{"compound": "180-degree domain wall lying in (010) in ferroelectric Pca21 HfO₂", "system": "with the tetragonal pattern reversed and the polar layers in register, which is locally Pbca, strained across the polar axis by 0% along a and +1.5% along b", "method": "HSE06 on r2SCAN+rVV10 geometries", "remark": "not checked against measurements", "wall energy [mJ/m²]": -6.6}
{"compound": "amorphous indium gallium oxide with an atomic In:Ga ratio of 1:1", "system": "O atom (neighbours Ga at 1.98 Å (which has 5 O), In at 2.03 Å (4 O), In at 2.16 Å (5 O); 2.78 Å from the defect) at an O vacancy (charge +2; the missing O was bonded to 1 In and 2 Ga; nearest metals In at 2.4 Å, Ga at 2.9 Å, In at 3.3 Å, Ga at 3.4 Å and Ga at 3.5 Å)", "method": "r2SCAN with half a core hole", "remark": "such values missed their lab check; a learned potential made the glass; includes a lasting rearrangement of the glass", "shift of the onset of the O K-edge absorption (relative to the same atom without the defect) [eV]": -0.80, "shift of the centroid of the O K-edge absorption (relative to the same atom without the defect) [eV]": -0.29}
{"compound": "MFM capacitor at V = 0 (film: Pca21 ZrO₂ (111), both electrodes: Ru (0001))", "system": "6 cation planes thick, hcp Ru strained to fit the film, abrupt single-domain model, polarization counted from cubic fluorite, with 1/2 O removed and 1/2 F added for each outermost cation at its top interface, polarized toward the top interface, planes counted from the interface that the polarization points away from", "method": "r2SCAN+rVV10", "remark": "not checked against measurements", "mean cation Bader charge in cation plane 1 [e]": 2.58, "mean cation Bader charge in cation plane 2 [e]": 2.68, "mean cation Bader charge in cation plane 3 [e]": 2.68, "mean cation Bader charge in cation plane 4 [e]": 2.68, "mean cation Bader charge in cation plane 5 [e]": 2.68, "mean cation Bader charge in cation plane 6 [e]": 2.45}
{"compound": "wurtzite zinc oxide", "space_group": "P6₃mc", "system": "pair made of Si substituting for Zn and N substituting for O, charge +1, Cs symmetry, local vibrational mode: the 2nd highest of 10", "method": "r2SCAN", "remark": "its lab check passed, but had no case like this", "isotope shift of the harmonic wavenumber (³⁰Si in place of ²⁸Si at the defect's Si) [cm-1]": -11.0}